Computed values

We ran BEEF-vdW on ScTiAs2 [C2/m, #12] (remark: doubtful: it includes the strain energy of another functional's geometry) and found that its E_mix (ref. ScAs and TiAs, both P63/mmc) is 38.52 meV/atom.